Q: What does LAK on r²SCAN geometries give for an H atom (neighbours Ga at 1.62 Å (which has 3 O), Zn at 2.09 Å (3 O), In at 2.30 Å (5 O); nearest O at 2.63 and 2.71 Å) at an O vacancy holding one H (charge 0; as H on metal; the missing O was bonded to 2 In, 1 Ga and 1 Zn; nearest metals Ga at 1.8 Å, Zn at 2.0 Å, In at 2.3 Å, In at 3.6 Å and In at 3.7 Å) in amorphous InGaZnO4 quenched at 270 K/ps (remark: a learned potential made the glass; this form is never the stable one in HSE06)?
A: The site-projected s spin magnetisation (PAW sphere) is 0.001 electrons.

Q: What does DFT (r2SCAN) give for a Ga atom (neighbours O at 1.86, 1.87, 1.90, 2.00 and 2.00 Å; nearest metal Zn at 3.09 Å; 4.56 Å from the defect) at an O vacancy holding one H (charge 0; as H on metal; the missing O was bonded to 2 Ga; nearest metals Ga at 1.7 Å, Ga at 2.1 Å, Ga at 2.7 Å, Zn at 2.8 Å and Zn at 3.1 Å) in amorphous In-Ga-Zn oxide (In:Ga:Zn = 1:4:1) (remark: a learned potential made the glass; it may ionize in a larger cell; this form is never the stable one in HSE06)?
A: The site-projected s spin magnetisation (PAW sphere) is 0.002 electrons, the l = 1 projected spin population in the atom's PAW augmentation sphere is 0.001 electrons and the n_d↑ − n_d↓ in the atom's PAW sphere is 0.000 electrons.

Q: What does LAK on r²SCAN geometries give for an In atom (neighbours O at 2.07, 2.12, 2.17 and 2.22 Å; H at 1.94 Å; nearest metal In at 3.25 Å; 1.94 Å from the defect) at an O vacancy holding one H (charge 0; as H on metal; the missing O was bonded to 2 In, 1 Ga and 1 Zn; nearest metals Zn at 1.9 Å, Ga at 2.0 Å, In at 2.5 Å, In at 3.0 Å and In at 3.6 Å) in amorphous In-Ga-Zn oxide (In:Ga:Zn = 3:2:1) (remark: a learned potential made the glass; it may ionize in a larger cell; this form is never the stable one in HSE06)?
A: The site-projected s spin magnetisation (PAW sphere) is 0.017 electrons, the l = 1 projected spin population in the atom's PAW augmentation sphere is 0.017 electrons and the n_d↑ − n_d↓ in the atom's PAW sphere is 0.003 electrons.

Task: estimate the LAK on r²SCAN geometries result for an O atom (neighbours Zn at 1.94 Å (which has 4 O), Zn at 1.96 Å (3 O), Zn at 1.99 Å (4 O), Zn at 1.99 Å (4 O); 2.91 Å from the defect) at an O vacancy holding one H (charge 0; as H on metal; the missing O was bonded to 4 Zn; nearest metals Zn at 2.0 Å, Zn at 2.0 Å, Zn at 2.1 Å, Zn at 2.3 Å and Zn at 3.5 Å) in amorphous GaZnO_x (Ga/Zn = 1/5) (remark: a learned potential made the glass; it may ionize in a larger cell; this form is never the stable one in HSE06).
Answer: site-projected s spin magnetisation (PAW sphere) 0.006 electrons and l = 1 projected spin population in the atom's PAW augmentation sphere 0.034 electrons

Q: What does LAK on r²SCAN geometries give for an In atom (neighbours O at 2.11, 2.17, 2.17, 2.18 and 2.21 Å; nearest metal Ga at 3.11 Å; 2.64 Å from the defect) at an O vacancy with one H 3.4 Å away (charge 0; as H on metal; the missing O was bonded to 3 In and 1 Zn; the metals nearest to the vacant site are Ga at 1.7 Å, In at 1.8 Å, In at 2.3 Å, Zn at 2.9 Å and In at 3.6 Å) in amorphous 2:1:1 indium-gallium-zinc oxide (remark: a learned potential made the glass; this form is never the stable one in HSE06)?
A: The site-projected s spin magnetisation (PAW sphere) is 0.004 electrons, the l = 1 projected spin population in the atom's PAW augmentation sphere is 0.003 electrons and the n_d↑ − n_d↓ in the atom's PAW sphere is 0.001 electrons.

Q: What does DFT (r2SCAN) give for an H atom (neighbours Ga at 1.62 Å (which has 3 O), Ga at 1.75 Å (4 O); nearest O at 2.53 and 2.58 Å) at an O vacancy with one H 3.6 Å away (charge 0; as H on metal; the missing O was bonded to 2 Ga and 1 Zn; the metals nearest to the vacant site are Ga at 1.6 Å, Ga at 1.8 Å, Zn at 2.1 Å, Ga at 3.2 Å and Ga at 3.3 Å) in amorphous GaZnO_x (Ga/Zn = 2/1) (remark: a learned potential made the glass; this form is never the stable one in HSE06)?
A: The site-projected s spin magnetisation (PAW sphere) is 0.000 electrons.

Q: What does LAK on r²SCAN geometries give for an In atom (neighbours O at 2.09, 2.10, 2.11, 2.13 and 2.21 Å; nearest metal Zn at 2.97 Å; 5.12 Å from the defect) at an O vacancy holding one H (charge 0; as H on metal; the missing O was bonded to 1 In, 1 Ga and 2 Zn; nearest metals Zn at 1.8 Å, Ga at 1.9 Å, Zn at 2.1 Å, In at 2.6 Å and Zn at 3.3 Å) in amorphous In-Ga-Zn oxide (In:Ga:Zn = 4:2:3) (remark: a learned potential made the glass; it may ionize in a larger cell; this form is never the stable one in HSE06)?
A: The site-projected s spin magnetisation (PAW sphere) is 0.006 electrons, the l = 1 projected spin population in the atom's PAW augmentation sphere is 0.001 electrons and the n_d↑ − n_d↓ in the atom's PAW sphere is 0.000 electrons.

Q: What does LAK on r²SCAN geometries give for an O atom (neighbours Ga at 1.94 Å (which has 4 O), Zn at 2.05 Å (4 O), In at 2.11 Å (6 O); 2.52 Å from the defect) at an O vacancy holding one H (charge 0; as H on metal; the missing O was bonded to 2 In and 1 Ga; nearest metals Ga at 1.6 Å, In at 1.7 Å, Ga at 3.3 Å, In at 3.4 Å and Zn at 3.5 Å) in amorphous In-Ga-Zn oxide (In:Ga:Zn = 2:1:2) (remark: a learned potential made the glass; it may ionize in a larger cell; this form is never the stable one in HSE06)?
A: The site-projected s spin magnetisation (PAW sphere) is 0.005 electrons and the l = 1 projected spin population in the atom's PAW augmentation sphere is 0.061 electrons.

Q: What does DFT (r2SCAN) give for a Ga atom (neighbours O at 1.82, 1.93 and 1.95 Å; nearest metal Ga at 2.87 Å; 1.9 Å from the defect) with the most spin in its sphere at an O vacancy holding one H (charge 0; as H on metal; the missing O was bonded to 1 Ga and 3 Zn; nearest metals Zn at 1.8 Å, Zn at 1.9 Å, Ga at 1.9 Å, Ga at 2.9 Å and Zn at 3.0 Å) in amorphous Ga-Zn oxide (Ga:Zn = 1:1) (remark: a learned potential made the glass; it may ionize in a larger cell; this form is never the stable one in HSE06)?
A: The site-projected s spin magnetisation (PAW sphere) is 0.184 electrons, the l = 1 projected spin population in the atom's PAW augmentation sphere is 0.111 electrons and the n_d↑ − n_d↓ in the atom's PAW sphere is 0.001 electrons.

Q: What does HSE06 on r²SCAN geometries give for a Ga atom (neighbours O at 1.88, 1.88 and 1.90 Å; nearest metal Zn at 2.98 Å; 2.13 Å from the defect) with the most spin in its sphere at an O vacancy holding one H (charge 0; as H on metal; the missing O was bonded to 2 Ga and 1 Zn; nearest metals Ga at 2.0 Å, Zn at 2.0 Å, Ga at 2.1 Å, Ga at 3.4 Å and Zn at 3.9 Å) in amorphous In-Ga-Zn oxide (In:Ga:Zn = 1:3:2) (remark: a learned potential made the glass; this form is never the stable one in HSE06)?
A: The site-projected s spin magnetisation (PAW sphere) is 0.206 electrons, the l = 1 projected spin population in the atom's PAW augmentation sphere is 0.146 electrons and the n_d↑ − n_d↓ in the atom's PAW sphere is -0.001 electrons.

Q: What does HSE06 on r²SCAN geometries give for an O atom (neighbours Ga at 1.87 Å (which has 3 O), Zn at 1.95 Å (4 O), Zn at 1.95 Å (4 O); 3.22 Å from the defect) at an O vacancy with one H 2.5 Å away (charge 0; as H on metal; the missing O was bonded to 1 In, 1 Ga and 2 Zn; the metals nearest to the vacant site are Ga at 1.8 Å, Zn at 2.1 Å, In at 2.4 Å, Zn at 2.5 Å and Ga at 3.3 Å) in amorphous 1:1:4 indium-gallium-zinc oxide (remark: a learned potential made the glass; this form is never the stable one in HSE06)?
A: The site-projected s spin magnetisation (PAW sphere) is 0.006 electrons and the l = 1 projected spin population in the atom's PAW augmentation sphere is 0.064 electrons.

Q: What does DFT (r2SCAN) give for an O atom (neighbours Ga at 1.87 Å (which has 5 O), Ga at 1.87 Å (3 O), Ga at 1.88 Å (4 O); 2.77 Å from the defect) at an O vacancy holding one H (charge 0; as H on metal; the missing O was bonded to 2 In and 2 Ga; nearest metals Ga at 1.8 Å, In at 2.0 Å, In at 2.3 Å, Ga at 2.5 Å and Ga at 3.7 Å) in amorphous In-Ga oxide (In:Ga = 1:2) (remark: a learned potential made the glass; it may ionize in a larger cell; this form is never the stable one in HSE06)?
A: The site-projected s spin magnetisation (PAW sphere) is 0.010 electrons and the l = 1 projected spin population in the atom's PAW augmentation sphere is 0.043 electrons.

Q: What does DFT (r2SCAN) give for an In atom (neighbours O at 2.11, 2.14, 2.19, 2.24, 2.27 and 2.40 Å; nearest metal Ga at 2.93 Å; 4.45 Å from the defect) at an O vacancy holding one H (charge 0; as H on metal; the missing O was bonded to 1 In and 2 Ga; nearest metals In at 2.1 Å, Ga at 2.1 Å, Ga at 2.2 Å, Ga at 3.1 Å and In at 3.4 Å) in amorphous InGaO_x (In/Ga = 1/1) (remark: a learned potential made the glass; this form is never the stable one in HSE06)?
A: The site-projected s spin magnetisation (PAW sphere) is 0.003 electrons, the l = 1 projected spin population in the atom's PAW augmentation sphere is 0.002 electrons and the n_d↑ − n_d↓ in the atom's PAW sphere is 0.000 electrons.

Q: What does HSE06 on r²SCAN geometries give for an In atom (neighbours O at 2.06, 2.13, 2.15 and 2.23 Å; H at 1.93 Å; nearest metal Zn at 3.03 Å; 1.93 Å from the defect) at an O vacancy holding one H (charge 0; as H on metal; the missing O was bonded to 2 In and 2 Zn; nearest metals In at 2.0 Å, Zn at 2.1 Å, In at 2.2 Å, Zn at 2.2 Å and Zn at 3.5 Å) in amorphous 1:1:2 indium-gallium-zinc oxide (remark: a learned potential made the glass; this form is never the stable one in HSE06)?
A: The site-projected s spin magnetisation (PAW sphere) is 0.008 electrons, the l = 1 projected spin population in the atom's PAW augmentation sphere is 0.009 electrons and the n_d↑ − n_d↓ in the atom's PAW sphere is 0.004 electrons.

Task: estimate the DFT (r2SCAN) result for a Zn atom (neighbours O at 1.95, 1.97, 2.08 and 2.11 Å; nearest metal Zn at 2.77 Å; 2.52 Å from the defect) at an O vacancy holding one H (charge 0; as H on metal; the missing O was bonded to 1 Ga and 3 Zn; nearest metals Zn at 1.5 Å, Ga at 2.0 Å, Zn at 2.5 Å, Ga at 3.1 Å and Zn at 3.1 Å) in amorphous 1:3:6 indium-gallium-zinc oxide (remark: a learned potential made the glass; this form is never the stable one in HSE06).
Answer: site-projected s spin magnetisation (PAW sphere) 0.002 electrons, l = 1 projected spin population in the atom's PAW augmentation sphere 0.004 electrons and n_d↑ − n_d↓ in the atom's PAW sphere 0.004 electrons

Task: estimate the DFT (r2SCAN) result for an O atom (neighbours Ga at 1.86 Å (which has 3 O), Ga at 1.99 Å (6 O), In at 2.11 Å (6 O), In at 2.57 Å (5 O); 2.87 Å from the defect) at an O vacancy with one H 2.0 Å away (charge 0; as H on metal; the missing O was bonded to 2 Ga and 1 Zn; the metals nearest to the vacant site are Ga at 1.6 Å, Zn at 2.1 Å, Ga at 2.3 Å, Ga at 3.1 Å and Zn at 3.1 Å) in amorphous 1:2:1 indium-gallium-zinc oxide (remark: a learned potential made the glass; this form is never the stable one in HSE06).
Answer: site-projected s spin magnetisation (PAW sphere) 0.004 electrons and l = 1 projected spin population in the atom's PAW augmentation sphere 0.058 electrons